crystal, space group, system, theory, remark, result
AgZn2InS4, I-4, "temperature: 300, grain: 20", HSE06, -, "lattice contribution to the thermal conductivity at 300 K, maximum over all directions (Boltzmann transport, HSE06) 5.20 W/mK; average lattice thermal conductivity without isotope scattering at 300 K from the Boltzmann transport equation using HSE06 5.17 W/mK; four-phonon scattering fraction for heat-carrying phonons at 300 K (BTE, HSE06) 23.7 %; Λ_50 at 300 K (phonon BTE, HSE06) 148.1 nm; κ_L along a at 300 K (HSE06, BTE) 5.20 W/mK; bb component of the lattice thermal conductivity tensor at 300 K (BTE with HSE06 force constants) 5.20 W/mK"
AgSnON, No. 26, -, HSE06, -, "lattice contribution to the thermal conductivity at 300 K, maximum over all directions (Boltzmann transport, HSE06) 8.69 W/mK; HSE06 gain in phonon thermal conductivity at 300 K on removing isotope scattering 1.4 %"
GaAlAsP, No. 24, temperature: 300, HSE06, -, "lattice contribution to the thermal conductivity at 300 K, maximum over all directions (Boltzmann transport, HSE06) 33.04 W/mK; average lattice thermal conductivity without isotope scattering at 300 K from the Boltzmann transport equation using HSE06 32.16 W/mK; four-phonon scattering fraction for heat-carrying phonons at 300 K (BTE, HSE06) 6.2 %; Λ_50 at 300 K (phonon BTE, HSE06) 322.9 nm; κ_L along a at 300 K (HSE06, BTE) 33.04 W/mK; bb component of the lattice thermal conductivity tensor at 300 K (BTE with HSE06 force constants) 31.92 W/mK"
BaMnTeO6, No. 149, temperature: 300, HSE06, without scattering by spins, "lattice contribution to the thermal conductivity at 300 K, maximum over all directions (Boltzmann transport, HSE06) 10.27 W/mK; average lattice thermal conductivity without isotope scattering at 300 K from the Boltzmann transport equation using HSE06 8.47 W/mK; κ_L along a at 300 K (HSE06, BTE) 10.27 W/mK; bb component of the lattice thermal conductivity tensor at 300 K (BTE with HSE06 force constants) 10.27 W/mK; κ_L along c at 300 K (HSE06, phonon BTE) 4.56 W/mK"